Computed values

crystal	space group	case	theory	remark	result
trigonal RbCu$_3$SSe	P3m1	-	DFT (r2SCAN)	-	volume 26.1 A^3/atom
K₂PbHfTe₄	P2/m	under 1.5 GPa	hybrid DFT (HSE06)	-	volume 33.7 A^3/atom
YNi3Zn2	P6/mmm	-	DFT (PBEsol)	-	enthalpy of formation -0.39 eV atom⁻¹
cubic Ca$_6$GeO$_8$	Fm$\bar{3}$m	-	DFT (r2SCAN)	-	average high-frequency dielectric constant 3.373; directionally averaged long-wavelength refractive index 1.837; n$_e$ − n$_o$ 0.000
hexagonal V$_4$SiSnC$_2$	P$\bar{6}$m2	-	PET-MAD-S 1.6 (machine-learned potential)	-	volume 12.3 A^3/atom
orthorhombic Al$_3$P$_2$As	Pmn2$_1$	-	DFT (PBEsol)	-	longitudinal wave speed c$_L$ in a polycrystal 7.019 km s⁻¹; transverse acoustic velocity v$_T$ in polycrystalline form 3.919 km s⁻¹; θ$_D$ from the mean sound velocity 469.2 K
HgGaAlTeS2Se	P1	-	DFT (PBEsol)	doubtful	ε(0) 12.7
Ca6Ni3Pd2Rh	Immm	-	PET-OMat-S (machine-learned potential)	-	volume 20.7 A^3/atom